Computed values

Within r2SCAN + spin-orbit coupling, clinoenstatite (MgSiO3) (space group P21/c) is found to have a valence spin splitting of 0.00 meV, a valence spin splitting coefficient α of 0.00 eV Å, a conduction spin splitting of 0.00 meV and a conduction spin splitting coefficient α of 0.00 eV Å.
La3Mn2Ge7 (space group Cmmm) was studied in r2SCAN, where its nearest neighbours (Mn–Ge) equals 2.44 Å and its nearest neighbours (La–Ge) equals 3.13 Å.
Within r2SCAN, Tb2Ge2O7 (space group P41212) is found to have a mean Bader basin volume (Tb) of 13.7 Å³, a mean Bader basin volume (Ge) of 7.9 Å³ and a mean Bader basin volume (O) of 14.6 Å³.
VCoGa<sub>2</sub> (space group P4/mmm) was studied in r2SCAN, where its mean Bader basin volume (V) equals 11.9 Å³, its mean Bader basin volume (Co) equals 11.9 Å³ and its mean Bader basin volume (Ga) equals 13.6 Å³.